{"compound": "olivine-type Fe₂SiSe₄", "method": "Boltzmann equation in r2SCAN", "proportion of κL due to wave-like phonon tunnelling at 300 K (Boltzmann equation, r2SCAN) [%]": 12.94, "average phonon broadening relative to mode frequency at 300 K from the BTE with the r2SCAN functional [%]": 1.98}
{"compound": "Sc₂TeS₂", "space_group": "No. 71", "method": "Boltzmann equation in r2SCAN+rVV10", "proportion of κL due to wave-like phonon tunnelling at 300 K (Boltzmann equation, r2SCAN) [%]": 2.34, "r2SCAN Boltzmann-transport lattice thermal conductivity anisotropy (highest/lowest direction) at 300 K": 1.72, "κ_lat along the lowest-conductivity axis (T = 300 K, BTE, r²SCAN) [W/m·K]": 4.66, "average phonon broadening relative to mode frequency at 300 K from the BTE with the r2SCAN functional [%]": 3.26, "isotropically averaged lattice contribution to the thermal conductivity at 300 K (vdW-corrected r2SCAN) [W/m·K]": 6.68}
{"compound": "Y₂BeO₄", "space_group": "No. 62", "method": "Boltzmann equation in r2SCAN", "proportion of κL due to wave-like phonon tunnelling at 300 K (Boltzmann equation, r2SCAN) [%]": 12.06, "maximum-to-minimum directional phonon thermal conductivity ratio at 300 K from the r²SCAN functional": 1.72, "κ_lat along the lowest-conductivity axis (T = 300 K, r²SCAN) [W/m·K]": 3.36, "mean phonon Γ/ω (r2SCAN, 300 K) [%]": 4.0, "Tr(κL)/3 at 300 K from DFT (r2SCAN) and the Boltzmann transport equation [W/m·K]": 4.33}
{"compound": "BaIn₂Sb₄", "space_group": "No. 62", "method": "Boltzmann equation in r2SCAN", "proportion of κL due to wave-like phonon tunnelling at 300 K (Boltzmann equation, r2SCAN) [%]": 13.49, "r2SCAN Boltzmann-transport lattice thermal conductivity anisotropy (highest/lowest direction) at 300 K": 3.01, "κ_lat along the lowest-conductivity axis (T = 300 K, BTE, r²SCAN) [W/m·K]": 0.44, "average phonon broadening relative to mode frequency at 300 K from the BTE with the r2SCAN functional [%]": 2.04, "Tr(κL)/3 at 300 K from DFT (r2SCAN) and the Boltzmann transport equation [W/m·K]": 0.82, "measured": "thermal conductivity 1.7 W/(m K) (polycrystal, 298 K, ingot sample, total, approximate)"}
{"compound": "GeSi3O8", "space_group": "P3221", "method": "Boltzmann equation in r2SCAN", "proportion of κL due to wave-like phonon tunnelling at 300 K (Boltzmann equation, r2SCAN) [%]": 14.25, "r2SCAN Boltzmann-transport lattice thermal conductivity anisotropy (highest/lowest direction) at 300 K": 2.25, "κ_lat along the lowest-conductivity axis (T = 300 K, BTE, r²SCAN) [W/m·K]": 3.08, "average phonon broadening relative to mode frequency at 300 K from the BTE with the r2SCAN functional [%]": 1.71, "mean phonon thermal conductivity at 300 K calculated with the r2SCAN functional [W/m·K]": 4.36}
{"compound": "chalcopyrite BeSnP₂", "method": "Boltzmann equation in r2SCAN+rVV10", "proportion of κL due to wave-like phonon tunnelling at 300 K (Boltzmann equation, r2SCAN) [%]": 0.37, "r2SCAN Boltzmann-transport lattice thermal conductivity anisotropy (highest/lowest direction) at 300 K": 1.12, "κ_lat along the lowest-conductivity axis (T = 300 K, BTE, r²SCAN) [W/m·K]": 32.57, "average phonon broadening relative to mode frequency at 300 K from the BTE with the r2SCAN functional [%]": 0.29, "Tr(κL)/3 at 300 K from DFT (r2SCAN) and the Boltzmann transport equation [W/m·K]": 35.14}
{"compound": "ordered Mg₀.₂₅Zn₀.₇₅O", "space_group": "No. 8", "method": "Boltzmann equation in r2SCAN", "proportion of κL due to wave-like phonon tunnelling at 300 K (Boltzmann equation, r2SCAN) [%]": 0.63, "r2SCAN Boltzmann-transport lattice thermal conductivity anisotropy (highest/lowest direction) at 300 K": 1.22, "κ_lat along the lowest-conductivity axis (T = 300 K, BTE, r²SCAN) [W/m·K]": 26.27, "average phonon broadening relative to mode frequency at 300 K from the BTE with the r2SCAN functional [%]": 0.92, "Tr(κL)/3 at 300 K from DFT (r2SCAN) and the Boltzmann transport equation [W/m·K]": 28.26, "average lattice thermal conductivity at 300 K for a grain size of 20 nm (r2SCAN) [W/m·K]": 7.1}
{"compound": "InSiS₃", "space_group": "No. 162", "method": "Boltzmann equation in r2SCAN+rVV10", "proportion of κL due to wave-like phonon tunnelling at 300 K (Boltzmann equation, r2SCAN) [%]": 2.68, "r2SCAN Boltzmann-transport lattice thermal conductivity anisotropy (highest/lowest direction) at 300 K": 3.23, "κ_lat along the lowest-conductivity axis (T = 300 K, BTE, r²SCAN) [W/m·K]": 2.12, "average phonon broadening relative to mode frequency at 300 K from the BTE with the r2SCAN functional [%]": 1.87, "Tr(κL)/3 at 300 K from DFT (r2SCAN) and the Boltzmann transport equation [W/m·K]": 5.27}
{"compound": "orthorhombic silicon diselenide", "method": "Boltzmann equation in r2SCAN+rVV10", "proportion of κL due to wave-like phonon tunnelling at 300 K (Boltzmann equation, r2SCAN) [%]": 2.45, "r2SCAN Boltzmann-transport lattice thermal conductivity anisotropy (highest/lowest direction) at 300 K": 21.31, "κ_lat along the lowest-conductivity axis (T = 300 K, BTE, r²SCAN) [W/m·K]": 0.71, "average phonon broadening relative to mode frequency at 300 K from the BTE with the r2SCAN functional [%]": 1.75, "Tr(κL)/3 at 300 K from DFT (r2SCAN) and the Boltzmann transport equation [W/m·K]": 5.55, "mean phonon thermal conductivity κph at 300 K and 20 nm grain size calculated using r2SCAN with van der Waals corrections [W/m·K]": 2.78}
{"compound": "monoclinic gallium(III) oxide", "method": "Boltzmann equation in r2SCAN", "proportion of κL due to wave-like phonon tunnelling at 300 K (Boltzmann equation, r2SCAN) [%]": 1.76, "r2SCAN Boltzmann-transport lattice thermal conductivity anisotropy (highest/lowest direction) at 300 K": 1.65, "κ_lat along the lowest-conductivity axis (T = 300 K, r²SCAN) [W/m·K]": 13.49, "average phonon broadening relative to mode frequency at 300 K from the BTE with the r2SCAN functional [%]": 1.33, "Tr(κL)/3 at 300 K from DFT (r2SCAN) and the Boltzmann transport equation [W/m·K]": 17.52, "measured": "thermal conductivity 0.2 W/(cm K), or 20 W/(m K) (β)"}
{"compound": "ordered Mg₀.₅Zn₀.₅Te", "space_group": "No. 115", "method": "Boltzmann equation in r2SCAN+rVV10", "proportion of κL due to wave-like phonon tunnelling at 300 K (Boltzmann equation, r2SCAN) [%]": 0.00, "r2SCAN Boltzmann-transport lattice thermal conductivity anisotropy (highest/lowest direction) at 300 K": 1.16, "κ_lat along the lowest-conductivity axis (T = 300 K, BTE, r²SCAN) [W/m·K]": 10.71, "average phonon broadening relative to mode frequency at 300 K from the BTE with the r2SCAN functional [%]": 0.90, "Tr(κL)/3 at 300 K from DFT (r2SCAN) and the Boltzmann transport equation [W/m·K]": 11.86}
{"compound": "YGaTeO₆", "space_group": "No. 163", "method": "Boltzmann equation in r2SCAN", "proportion of κL due to wave-like phonon tunnelling at 300 K (Boltzmann equation, r2SCAN) [%]": 3.72, "r2SCAN Boltzmann-transport lattice thermal conductivity anisotropy (highest/lowest direction) at 300 K": 1.27, "κ_lat along the lowest-conductivity axis (T = 300 K, BTE, r²SCAN) [W/m·K]": 9.16, "average phonon broadening relative to mode frequency at 300 K from the BTE with the r2SCAN functional [%]": 1.24, "mean phonon thermal conductivity at 300 K calculated with the r2SCAN functional [W/m·K]": 10.8}
{"compound": "LiSrSb", "space_group": "Pnma", "method": "Boltzmann equation in r2SCAN+rVV10", "proportion of κL due to wave-like phonon tunnelling at 300 K (Boltzmann equation, r2SCAN) [%]": 3.19, "r2SCAN Boltzmann-transport lattice thermal conductivity anisotropy (highest/lowest direction) at 300 K": 1.61, "κ_lat along the lowest-conductivity axis (T = 300 K, BTE, r²SCAN) [W/m·K]": 2.70, "average phonon broadening relative to mode frequency at 300 K from the BTE with the r2SCAN functional [%]": 1.90, "Tr(κL)/3 at 300 K from DFT (r2SCAN) and the Boltzmann transport equation [W/m·K]": 3.46}
{"compound": "BaSe₂S", "space_group": "No. 113", "method": "Boltzmann equation in r2SCAN+rVV10", "proportion of κL due to wave-like phonon tunnelling at 300 K (Boltzmann equation, r2SCAN) [%]": 7.27, "r2SCAN Boltzmann-transport lattice thermal conductivity anisotropy (highest/lowest direction) at 300 K": 1.04, "κ_lat along the lowest-conductivity axis (T = 300 K, BTE, r²SCAN) [W/m·K]": 1.33, "average phonon broadening relative to mode frequency at 300 K from the BTE with the r2SCAN functional [%]": 3.00, "Tr(κL)/3 at 300 K from DFT (r2SCAN) and the Boltzmann transport equation [W/m·K]": 1.36}
{"compound": "CuMg₂InS₄", "space_group": "No. 121", "method": "Boltzmann equation in r2SCAN", "proportion of κL due to wave-like phonon tunnelling at 300 K (Boltzmann equation, r2SCAN) [%]": 2.16, "r2SCAN Boltzmann-transport lattice thermal conductivity anisotropy (highest/lowest direction) at 300 K": 1.32, "κ_lat along the lowest-conductivity axis (T = 300 K, BTE, r²SCAN) [W/m·K]": 6.74, "average phonon broadening relative to mode frequency at 300 K from the BTE with the r2SCAN functional [%]": 2.39, "mean phonon thermal conductivity at 300 K calculated with the r2SCAN functional [W/m·K]": 8.2}
{"compound": "pyrite-type MgSe2", "space_group": "Pa-3", "method": "Boltzmann equation in r2SCAN+rVV10", "proportion of κL due to wave-like phonon tunnelling at 300 K (Boltzmann equation, r2SCAN) [%]": 2.00, "r2SCAN Boltzmann-transport lattice thermal conductivity anisotropy (highest/lowest direction) at 300 K": 1.00, "κ_lat along the lowest-conductivity axis (T = 300 K, BTE, r²SCAN) [W/m·K]": 7.39, "average phonon broadening relative to mode frequency at 300 K from the BTE with the r2SCAN functional [%]": 1.10, "Tr(κL)/3 at 300 K from DFT (r2SCAN) and the Boltzmann transport equation [W/m·K]": 7.39}
{"compound": "Al₂CS", "space_group": "No. 122", "method": "Boltzmann equation in r2SCAN", "proportion of κL due to wave-like phonon tunnelling at 300 K (Boltzmann equation, r2SCAN) [%]": 0.40, "r2SCAN Boltzmann-transport lattice thermal conductivity anisotropy (highest/lowest direction) at 300 K": 1.12, "κ_lat along the lowest-conductivity axis (T = 300 K, BTE, r²SCAN) [W/m·K]": 62.20, "average phonon broadening relative to mode frequency at 300 K from the BTE with the r2SCAN functional [%]": 0.29, "mean phonon thermal conductivity at 300 K calculated with the r2SCAN functional [W/m·K]": 64.62}
{"compound": "chalcopyrite ZnSnAs2", "space_group": "I-42d", "method": "Boltzmann equation in r2SCAN+rVV10", "proportion of κL due to wave-like phonon tunnelling at 300 K (Boltzmann equation, r2SCAN) [%]": 1.18, "r2SCAN Boltzmann-transport lattice thermal conductivity anisotropy (highest/lowest direction) at 300 K": 1.06, "κ_lat along the lowest-conductivity axis (T = 300 K, BTE, r²SCAN) [W/m·K]": 17.66, "average phonon broadening relative to mode frequency at 300 K from the BTE with the r2SCAN functional [%]": 1.14, "isotropically averaged lattice contribution to the thermal conductivity at 300 K (vdW-corrected r2SCAN) [W/m·K]": 18.0, "measured": "thermal conductivity 15 W/(m K) (chalcopyrite, 300 K)"}
{"compound": "CrPTe3", "space_group": "C2/m", "method": "Boltzmann equation in r2SCAN+rVV10", "proportion of κL due to wave-like phonon tunnelling at 300 K (Boltzmann equation, r2SCAN) [%]": 5.57, "mean fractional phonon linewidth ⟨Γ/ω⟩ at T = 300 K from vdW-corrected r²SCAN [%]": 1.6}
{"compound": "CsLaZnTe₃", "space_group": "No. 63", "method": "Boltzmann equation in r2SCAN+rVV10", "proportion of κL due to wave-like phonon tunnelling at 300 K (Boltzmann equation, r2SCAN) [%]": 10.75, "r2SCAN Boltzmann-transport lattice thermal conductivity anisotropy (highest/lowest direction) at 300 K": 3.61, "κ_lat along the lowest-conductivity axis (T = 300 K, BTE, r²SCAN) [W/m·K]": 0.39, "average phonon broadening relative to mode frequency at 300 K from the BTE with the r2SCAN functional [%]": 3.08, "Tr(κL)/3 at 300 K from DFT (r2SCAN) and the Boltzmann transport equation [W/m·K]": 0.86}
{"compound": "Sc₂SiTe", "space_group": "No. 166", "method": "Boltzmann equation in r2SCAN", "proportion of κL due to wave-like phonon tunnelling at 300 K (Boltzmann equation, r2SCAN) [%]": 0.78, "average phonon broadening relative to mode frequency at 300 K from the BTE with the r2SCAN functional [%]": 0.79}
{"compound": "CuHg₂GaSe₄", "space_group": "No. 121", "method": "Boltzmann equation in r2SCAN+rVV10", "proportion of κL due to wave-like phonon tunnelling at 300 K (Boltzmann equation, r2SCAN) [%]": 12.00, "average phonon broadening relative to mode frequency at 300 K from the BTE with the r2SCAN functional [%]": 5.20}
{"compound": "BaAs", "space_group": "P-62m", "method": "Boltzmann equation in r2SCAN", "proportion of κL due to wave-like phonon tunnelling at 300 K (Boltzmann equation, r2SCAN) [%]": 5.76, "r2SCAN Boltzmann-transport lattice thermal conductivity anisotropy (highest/lowest direction) at 300 K": 1.06, "κ_lat along the lowest-conductivity axis (T = 300 K, BTE, r²SCAN) [W/m·K]": 2.10, "average phonon broadening relative to mode frequency at 300 K from the BTE with the r2SCAN functional [%]": 1.71, "mean phonon thermal conductivity at 300 K calculated with the r2SCAN functional [W/m·K]": 2.19}
{"compound": "schiavinatoite (NbBO₄)", "method": "Boltzmann equation in r2SCAN", "proportion of κL due to wave-like phonon tunnelling at 300 K (Boltzmann equation, r2SCAN) [%]": 1.22, "r2SCAN Boltzmann-transport lattice thermal conductivity anisotropy (highest/lowest direction) at 300 K": 1.34, "κ_lat along the lowest-conductivity axis (T = 300 K, r²SCAN) [W/m·K]": 34.53, "average phonon broadening relative to mode frequency at 300 K from the BTE with the r2SCAN functional [%]": 0.65, "Tr(κL)/3 at 300 K from DFT (r2SCAN) and the Boltzmann transport equation [W/m·K]": 38.40}